Simulation summary

beta-Ga₂O₃, Ca on the Ga site (CaGa), charge +1, spin 1, on the Ga site with 6 O at a mean 2.00 Å, about C1 symmetry, nucleus: O with 3 Ga at 1.91 to 2.06 Å, 4.92 Å from the atom with the most spin; DFT-HSE06; principal ¹⁷O hyperfine value (smallest in size) -5.75 MHz; principal ¹⁷O hyperfine value (middle in size) -5.87 MHz; principal ¹⁷O hyperfine value (largest in size) -100 MHz; core-polarization part of the isotropic ¹⁷O hyperfine coupling 27.1 MHz
monoclinic ZrO₂ (space group P2₁/c, monoclinic), F–Cl complex (Fᵢ–Cl_{O}), charge +1, spin 1/2, on the O site with 3 Zr at a mean 2.09 Å, about C1 symmetry, nucleus: O with 4 Zr at 2.17 to 2.26 Å, 2.66 Å from the atom with the most spin; DFT-HSE06 (remark: this charge is never the stable one); principal ¹⁷O hyperfine value (smallest in size) -3.85 MHz; principal ¹⁷O hyperfine value (middle in size) -3.89 MHz; principal ¹⁷O hyperfine value (largest in size) -16.3 MHz; core-polarization part of the isotropic ¹⁷O hyperfine coupling 3.20 MHz
HfO₂ (hafnium oxide) (space group Pca2₁, orthorhombic), H–La complex (Hᵢ–La_{Hf}), charge +1, spin 1/2, about C1 symmetry, nucleus: O with 1 O at 2.07 Å and 4 Hf at 2.21 to 2.29 Å, 2.07 Å from the atom with the most spin; DFT-HSE06 (remark: a lower, rearranged state exists; the electron may be partly the host's own); principal ¹⁷O hyperfine value (smallest in size) -4.83 MHz; principal ¹⁷O hyperfine value (middle in size) -5.31 MHz; principal ¹⁷O hyperfine value (largest in size) -202 MHz; core-polarization part of the isotropic ¹⁷O hyperfine coupling 56.0 MHz
α-Al₂O₃ (space group R3̄c, rhombohedral), vacancy–Y complex (VO–YAl), charge +1, spin 1/2, about C1 symmetry, nucleus: O with 4 Al at 1.85 to 1.99 Å, 1.95 Å from the atom with the most spin; DFT-HSE06; principal ¹⁷O hyperfine value (smallest in size) -31.9 MHz; principal ¹⁷O hyperfine value (middle in size) -32.0 MHz; principal ¹⁷O hyperfine value (largest in size) -50.5 MHz; core-polarization part of the isotropic ¹⁷O hyperfine coupling 4.30 MHz